Calculated properties

When CuLiBr₂ (P4̄m2, #115) is calculated with SevenNet-l3i5+D3(BJ) (machine-learned potential), the volume is 21.6 Å³ per atom.